First-principles data

When the (110) surface of Al2Sr3Ge4 (C2/m) (t_film = 7.9 Å) is calculated with r²SCAN, the ionisation energy is 2.95 eV.
When an atomically thin sheet of Ga2InTe3 (Cm) (2 layers thick) is calculated with HSEsol+SOC, the ionisation energy is 5.29 eV.
When the (001) surface of InAuTe2 (I-42m) (t_film = 20.7 Å) is calculated with r²SCAN, the ionisation energy is 5.75 eV.
We ran r2SCAN+D3(BJ) on a sheet of Sb2SSeTe (Cm) (1 layer) (remark: doubtful) and found that its ionisation energy is 5.62 eV.
We ran rev-vdW-DF2 on an atomically thin sheet of scandium(III) sulfide (P-3m1) (1L) and found that its ionisation energy is 7.13 eV.
We ran WC on the (110) surface of La3NPBi (P21/m) (t_film = 7.7 Å) and found that its ionisation energy is 3.15 eV.
We ran HSE on the (110) surface of Sr4CaO5 (I4/m) (5.6 Å film) and found that its ionisation energy is 4.08 eV.
When the (010) surface of BiY2SbO8 (Cmmm) (t_film = 7.2 Å) is calculated with HSE, the ionisation energy is 8.37 eV.